First-principles data

crystal; space group; method; remark; formation energy per atom [eV atom⁻¹]
VRuPtAu; Pmmm; RPA@PBEsol; doubtful: it includes the strain energy of another functional's geometry; -0.14
MoTaB₂; Amm2; r2SCAN+SOC; -; -0.71
La₂B; R-3m; HSE06; -; 0.10
PdSn₃Ba; I4mm; SCAN+rVV10; -; -0.75
Ni6BiSb; Cmmm; vdW-DF2; doubtful: it relaxed to a cell whose proportions differ from the given one's by over 8%; 0.17
Al₄Lu₃Y; Im-3m; HSE06; -; -0.44
Al₂Zn₂La; P4/mmm; PBEsol; -; -0.42
Al₂Fe₂La₂C; C2/m; optB88-vdW; doubtful: it includes the strain energy of another functional's geometry; -0.38